BaZnBO$_3$F (P-6) was studied in r2SCAN, where its largest ω$_{LO}$ among the polar modes equals 1348 1/cm.

Cd$_2$PCl$_2$ (P2$_1$/c) was studied in r2SCAN, where its 1D u$_{rms}$(Cd) at 0 K equals 0.050 Å, its 1D u$_{rms}$(P) at 0 K equals 0.049 Å and its 1D u$_{rms}$(Cl) at 0 K equals 0.064 Å.

BiPdTe (P213) was studied in r2SCAN+rVV10, where its avg. on-site spring constant k of Bi equals 106 N/m, its avg. on-site spring constant k of Pd equals 111 N/m and its avg. on-site spring constant k of Te equals 104 N/m.

Within r2SCAN, AlHoO$_3$ perovskite is found to have an average longitudinal optical (LO) phonon energy of 78 meV.